[GGA-PBEsol] CoCu (P-6m2): mean atomic volume = 10.9 A^3/atom
[GGA-PBEsol] SiSn (Cm): a = 13.98 Å, lattice parameter b = 4.195 Å, c lattice constant = 5.997 Å, mass density = 4.585 g/cm^3, average nearest-neighbour interatomic distance = 2.484 Å, β (conventional cell) = 114.9 deg
[SevenNet-0 (machine-learned potential)] monoclinic scandium(III) oxide, neutral V_{O} (site 4 of 5), in the oxygen-rich limit, using a cell of 30 atoms: defect formation enthalpy ΔHf = 6.72 eV
[MACE-MPA-0 (machine-learned potential)] Fe3Ni2 (R-3m) (remark: without LO-TO splitting): maximum zone-center phonon frequency (no LO-TO splitting) = 238 1/cm
[r2SCAN+rVV10] hexagonal GST147 (P-3m1), neutral Te_{Sb} (site 2 of 2), supercell of 36 atoms: mean outward relaxation of the nearest neighbours around the defect = 0.025 Å, maximum atomic displacement in the host lattice = 0.053 Å
[GGA-PBEsol] Al6AsP2Sb3(010) surface (Cm), film 12.4 angstroms in thickness: average nearest-neighbour interatomic distance = 2.449 Å, film thickness measured between the outermost atomic centers = 11.50 Å, minimum interatomic distance = 2.337 Å
[GLLB-SC] gallium(III) arsenide (GaAs), (110) face, film 12.2 angstroms in thickness: calculated direct band gap = 1.561 eV [experimental value: bulk GaAs (F-43m): band gap 1.43 eV (bulk)]
[DFT-LDA] SnGe(10-10) surface (P6_3mc), 11.1 Å slab, dangling bonds saturated with H: centre-to-centre vertical distance between the film's highest and lowest atoms other than hydrogen = 8.545 Å, smallest separation between two non-hydrogen atoms = 2.603 Å
[GGA-PBE] PdZnAl (F-43m), (110) surface, 8.3 Å film: vacuum work function = 4.07 eV
[r2SCAN+rVV10+SOC] CaPtGa(010) surface (Pnma), film 8.8 angstroms in thickness: vacuum work function = 3.65 eV
[GGA-PBE] CrMnAlSb(001) surface (P2_1), film 9.9 angstroms in thickness: E_surf = 0.93 J/m^2
[GGA-PBEsol] W2MoSi6 (Fmmm), (001) surface, 6.8 Å film: E_surf = 2.56 J/m^2